{"compound": "tetragonal BaLa2Cu", "space_group": "No. 99", "method": "DFT (PBEsol)", "formation energy [eV/atom]": 0.0}